MgPt8 in I4/mmm, Cu substituting for Pt (next to 1 Mg and 11 Pt), 1 in 24 by r2SCAN+rVV10 (remark: doubtful: it includes the strain energy of another functional's geometry) => substitution energy E<sub>sub</sub> 0.06 eV
tetragonal CaRhAl<sub>5</sub> in P4/mmm, No. 123, La<sub>Ca</sub> center, 1/4 substitution by WC (remark: doubtful: it includes the strain energy of another functional's geometry) => substitution energy E<sub>sub</sub> -0.46 eV
tetragonal LaRhBN in P4/nmm, No. 129, Gd<sub>La</sub> center, 1/8 substitution by PET-OMat-S (machine-learned potential) => substitution energy E<sub>sub</sub> -0.01 eV
tetragonal ZrNi<sub>2</sub>Si<sub>2</sub> in I4/mmm, No. 139, Fe<sub>Ni</sub> center, 1/10 substitution by DFT (PBEsol) => substitution energy E<sub>sub</sub> 0.46 eV